Simulation summary

Ruddlesden-Popper phase Sr₄Ti₃O₁₀, (001) film clamped to the lattice of SrRuO3, space group I4/mmm, the ideal Ruddlesden-Popper cell's axes a ≤ b | PBEsol on r2SCAN+rVV10 geometries (remark: this method missed its lab check) | electronic contribution to the permittivity along a: 5.74 | high-frequency relative permittivity ε_∞ in the b direction: 5.74 | optical permittivity ε_∞ along c: 5.52
rutile TiO2 with 2 La for Ti and 1 O vacancy in 8 formula units, lowest arrangement found, (101) film clamped to the lattice of MoO2, space group P1, the ideal rutile cell's axes | LDA (remark: the same calculation in PBEsol on the r2SCAN+rVV10 structure missed its lab check; the rutile cell is probably only metastable; the rutile cell is partly reconstructed; for one orientation of the dopants) | electronic contribution to the permittivity along a: 5.14 | high-frequency relative permittivity ε_∞ in the b direction: 5.15 | optical permittivity ε_∞ along c: 5.52
rutile TiO₂ supercell (8 formula units) containing 1 oxygen vacancy and 2 Al substituting for Ti, lowest arrangement found, (101) film at +1% biaxial strain, space group P1, the ideal rutile cell's axes | PBEsol on r2SCAN+rVV10 geometries (remark: this method missed its lab check) | electronic contribution to the permittivity along a: 5.49 | high-frequency relative permittivity ε_∞ in the b direction: 5.51 | optical permittivity ε_∞ along c: 6.49
perovskite phase of BaSnO₃, (110) film at -2% biaxial strain, space group Imma, pseudocubic axes a ≤ b | PBEsol (remark: the same calculation in PBEsol on the r2SCAN+rVV10 structure missed its lab check; functionals give different space groups) | electronic contribution to the permittivity along a: 4.90 | high-frequency relative permittivity ε_∞ in the b direction: 4.90 | optical permittivity ε_∞ along c: 4.84
perovskite SrHfO₃ supercell of 8 formula units with 2 Sr replaced by Y and another 1 Sr removed, lowest arrangement found, stress-free, space group Pm, pseudocubic axes a ≤ b ≤ c | PBEsol (remark: the same calculation in PBEsol on the r2SCAN+rVV10 structure missed its lab check) | electronic contribution to the permittivity along a: 4.39 | high-frequency relative permittivity ε_∞ in the b direction: 4.42 | optical permittivity ε_∞ along c: 4.50
perovskite phase of BaTiO₃, (110) film clamped to the lattice of SrRuO3, space group Amm2, pseudocubic axes a ≤ b | PBEsol on r2SCAN+rVV10 geometries (remark: this method missed its lab check) | electronic contribution to the permittivity along a: 5.98 | high-frequency relative permittivity ε_∞ in the b direction: 5.99 | optical permittivity ε_∞ along c: 6.41
(Ga, Ta) co-doped anatase TiO₂ (3 Ga_Ti + 3 Ta_Ti in 8 f.u.), one quasi-random cell, stress-free, space group P1, the ideal anatase cell's axes a ≤ b | PBEsol (remark: the same calculation in PBEsol on the r2SCAN+rVV10 structure missed its lab check) | electronic contribution to the permittivity along a: 4.98 | high-frequency relative permittivity ε_∞ in the b direction: 5.28 | optical permittivity ε_∞ along c: 4.72
(Sc + Sb)-doped rutile TiO₂ (8-f.u. cell, Ti sites substituted with 4 Sc and 4 Sb), lowest arrangement found, stress-free, space group Cmmm, the ideal rutile cell's axes a ≤ b | PBEsol on r2SCAN+rVV10 geometries (remark: this method missed its lab check) | electronic contribution to the permittivity along a: 4.39 | high-frequency relative permittivity ε_∞ in the b direction: 4.39 | optical permittivity ε_∞ along c: 4.92
perovskite (SrTiO₃)_4 containing 1 substitutional Hf at Ti positions, (001) film at -3% biaxial strain, space group P4, pseudocubic axes a ≤ b | PBEsol (remark: the same calculation in PBEsol on the r2SCAN+rVV10 structure missed its lab check; for one orientation of the dopants) | electronic contribution to the permittivity along a: 5.67 | high-frequency relative permittivity ε_∞ in the b direction: 5.67 | optical permittivity ε_∞ along c: 5.31
rutile TiO₂/SiO₂ (110) superlattice, 2 and 1 cation planes in turn, stress-free, space group Cmcm, the ideal rutile cell's axes a ≤ b | PBEsol on r2SCAN+rVV10 geometries (remark: this method missed its lab check; functionals give different space groups; one mode may be slightly unstable) | electronic contribution to the permittivity along a: 5.99 | high-frequency relative permittivity ε_∞ in the b direction: 5.99 | optical permittivity ε_∞ along c: 7.33
rutile TiO₂ supercell (8 formula units) containing 1 oxygen vacancy and 1 Mg substituting for Ti, lowest arrangement found, (101) film clamped to the lattice of MoO2, space group P1, the ideal rutile cell's axes | LDA (remark: the same calculation in PBEsol on the r2SCAN+rVV10 structure missed its lab check; for one orientation of the dopants) | electronic contribution to the permittivity along a: 5.70 | high-frequency relative permittivity ε_∞ in the b direction: 5.90 | optical permittivity ε_∞ along c: 6.83
perovskite phase of LaLuO₃, (001) film at +3% biaxial strain, space group P21/m, pseudocubic axes a ≤ b | PBEsol on r2SCAN+rVV10 geometries (remark: this method missed its lab check) | electronic contribution to the permittivity along a: 4.70 | high-frequency relative permittivity ε_∞ in the b direction: 4.50 | optical permittivity ε_∞ along c: 4.65
perovskite (SrTiO₃)_4 containing 1 substitutional Cd at Sr positions, stress-free, space group Cm, pseudocubic axes a ≤ b ≤ c | PBEsol on r2SCAN+rVV10 geometries (remark: this method missed its lab check) | electronic contribution to the permittivity along a: 6.42 | high-frequency relative permittivity ε_∞ in the b direction: 6.65 | optical permittivity ε_∞ along c: 6.39
anatase cell of 8 TiO₂ units with 1 of its titanium atoms replaced by zirconium, (101) film at -2% biaxial strain, space group Cm, the ideal anatase cell's axes | LDA (remark: the same calculation in PBEsol on the r2SCAN+rVV10 structure missed its lab check) | electronic contribution to the permittivity along a: 6.35 | high-frequency relative permittivity ε_∞ in the b direction: 6.69 | optical permittivity ε_∞ along c: 5.89
rutile TiO₂/SiO₂ (101) superlattice, 2 and 2 cation planes in turn, stress-free, space group P21/c, the ideal rutile cell's axes | PBEsol on r2SCAN+rVV10 geometries (remark: this method missed its lab check) | electronic contribution to the permittivity along a: 5.27 | high-frequency relative permittivity ε_∞ in the b direction: 5.47 | optical permittivity ε_∞ along c: 5.82
anatase cell of 16 TiO₂ units with Mg occupying 1 of the Ti sites and 1 of the interstitial sites, lowest arrangement found, stress-free, space group Pmm2, the ideal anatase cell's axes a ≤ b | PBEsol (remark: the same calculation in PBEsol on the r2SCAN+rVV10 structure missed its lab check) | electronic contribution to the permittivity along a: 6.51 | high-frequency relative permittivity ε_∞ in the b direction: 6.34 | optical permittivity ε_∞ along c: 5.91
anatase TiO₂ co-doped with 2 Ta on Ti and 2 N on O sites per 8 formula units, lowest arrangement found, stress-free, space group P2221, the ideal anatase cell's axes a ≤ b | LDA (remark: the same calculation in PBEsol on the r2SCAN+rVV10 structure missed its lab check) | electronic contribution to the permittivity along a: 7.18 | high-frequency relative permittivity ε_∞ in the b direction: 7.18 | optical permittivity ε_∞ along c: 6.69
superlattice of alternating (001) layers of perovskite SrTiO₃ and CaZrO₃, 1 and 1 cation planes in turn, stress-free, space group Pc, pseudocubic axes a ≤ b | PBEsol on r2SCAN+rVV10 geometries (remark: this method missed its lab check) | electronic contribution to the permittivity along a: 5.12 | high-frequency relative permittivity ε_∞ in the b direction: 5.12 | optical permittivity ε_∞ along c: 5.19
(Be + Sb)-doped rutile TiO₂ (8-f.u. cell, Ti sites substituted with 1 Be and 2 Sb), lowest arrangement found, stress-free, space group P1, the ideal rutile cell's axes a ≤ b | LDA (remark: the same calculation in PBEsol on the r2SCAN+rVV10 structure missed its lab check; the rutile cell is partly reconstructed) | electronic contribution to the permittivity along a: 5.50 | high-frequency relative permittivity ε_∞ in the b direction: 5.59 | optical permittivity ε_∞ along c: 6.14
(Gd, Ta) co-doped anatase TiO₂ (1 Gd_Ti + 1 Ta_Ti in 8 f.u.), lowest arrangement found, stress-free, space group P1, the ideal anatase cell's axes a ≤ b | PBEsol on r2SCAN+rVV10 geometries (remark: this method missed its lab check) | electronic contribution to the permittivity along a: 6.14 | high-frequency relative permittivity ε_∞ in the b direction: 5.96 | optical permittivity ε_∞ along c: 5.45
rutile TiO₂/SnO₂ (001) superlattice, 1 and 1 cation planes in turn, stress-free, space group Cmm2, the ideal rutile cell's axes a ≤ b | PBEsol on r2SCAN+rVV10 geometries (remark: this method missed its lab check) | electronic contribution to the permittivity along a: 5.34 | high-frequency relative permittivity ε_∞ in the b direction: 5.34 | optical permittivity ε_∞ along c: 6.27
perovskite (SrTiO₃)_4 containing 1 substitutional Zn at Sr positions, stress-free, space group Pm, pseudocubic axes a ≤ b ≤ c | PBEsol on r2SCAN+rVV10 geometries (remark: this method missed its lab check) | electronic contribution to the permittivity along a: 6.18 | high-frequency relative permittivity ε_∞ in the b direction: 5.94 | optical permittivity ε_∞ along c: 5.35
perovskite SrHfO3 with 1 Sc for Hf and 1 Ta for Hf in 8 formula units, lowest arrangement found, stress-free, space group P-1, pseudocubic axes a ≤ b ≤ c | PBEsol on r2SCAN+rVV10 geometries (remark: this method missed its lab check) | electronic contribution to the permittivity along a: 4.49 | high-frequency relative permittivity ε_∞ in the b direction: 4.52 | optical permittivity ε_∞ along c: 4.53
perovskite SrTiO₃ with 1 Sc_Ti and 1 Nb_Ti substitutions in 8 formula units, lowest arrangement found, stress-free, space group P1, pseudocubic axes a ≤ b ≤ c | PBEsol on r2SCAN+rVV10 geometries (remark: this method missed its lab check; functionals give different space groups) | electronic contribution to the permittivity along a: 5.68 | high-frequency relative permittivity ε_∞ in the b direction: 5.87 | optical permittivity ε_∞ along c: 5.86
perovskite SrTiO3, (110) film at +1% biaxial strain, space group Cc, pseudocubic axes a ≤ b | LDA (remark: the same calculation in PBEsol on the r2SCAN+rVV10 structure missed its lab check) | electronic contribution to the permittivity along a: 6.28 | high-frequency relative permittivity ε_∞ in the b direction: 6.28 | optical permittivity ε_∞ along c: 6.19
In-doped, O-deficient anatase TiO₂ (2 In_Ti + 1 V_O in 16 f.u.), lowest arrangement found, stress-free, space group Pm, the ideal anatase cell's axes a ≤ b | PBEsol (remark: the same calculation in PBEsol on the r2SCAN+rVV10 structure missed its lab check) | electronic contribution to the permittivity along a: 6.40 | high-frequency relative permittivity ε_∞ in the b direction: 5.97 | optical permittivity ε_∞ along c: 5.84
Te-doped rutile TiO₂ (1 Te replacing Ti in 16 formula units), stress-free, space group Cm, the ideal rutile cell's axes a ≤ b | PBEsol (remark: the same calculation in PBEsol on the r2SCAN+rVV10 structure missed its lab check) | electronic contribution to the permittivity along a: 7.73 | high-frequency relative permittivity ε_∞ in the b direction: 7.73 | optical permittivity ε_∞ along c: 9.37
anatase cell of 8 TiO₂ units with 1 of its titanium atoms replaced by tin, stress-free, space group P-42m, the ideal anatase cell's axes a ≤ b | PBEsol on r2SCAN+rVV10 geometries (remark: this method missed its lab check) | electronic contribution to the permittivity along a: 6.39 | high-frequency relative permittivity ε_∞ in the b direction: 6.39 | optical permittivity ε_∞ along c: 5.95
rutile TiO₂ supercell (8 formula units) containing 1 oxygen vacancy and 2 Ga substituting for Ti, lowest arrangement found, (001) film at -2% biaxial strain, space group Cm, the ideal rutile cell's axes a ≤ b | LDA (remark: the same calculation in PBEsol on the r2SCAN+rVV10 structure missed its lab check) | electronic contribution to the permittivity along a: 6.28 | high-frequency relative permittivity ε_∞ in the b direction: 6.28 | optical permittivity ε_∞ along c: 7.05
perovskite (SrTiO₃)_8 containing 7 substitutional Hf at Ti positions, one quasi-random cell, stress-free, space group P-1, pseudocubic axes a ≤ b ≤ c | LDA (remark: the same calculation in PBEsol on the r2SCAN+rVV10 structure missed its lab check) | electronic contribution to the permittivity along a: 4.64 | high-frequency relative permittivity ε_∞ in the b direction: 4.66 | optical permittivity ε_∞ along c: 4.67
superlattice of alternating (001) layers of perovskite SrTiO₃ and CaTiO₃, 1 and 1 cation planes in turn, stress-free, space group Pmc21, pseudocubic axes a ≤ b | PBEsol on r2SCAN+rVV10 geometries (remark: this method missed its lab check) | electronic contribution to the permittivity along a: 6.12 | high-frequency relative permittivity ε_∞ in the b direction: 6.12 | optical permittivity ε_∞ along c: 6.22
perovskite SrTiO3 with 3 Ba for Sr in 4 formula units, lowest arrangement found, (001) film at +3% biaxial strain, space group Pmm2, pseudocubic axes a ≤ b | LDA (remark: the same calculation in PBEsol on the r2SCAN+rVV10 structure missed its lab check; for one orientation of the dopants) | electronic contribution to the permittivity along a: 5.56 | high-frequency relative permittivity ε_∞ in the b direction: 5.56 | optical permittivity ε_∞ along c: 6.15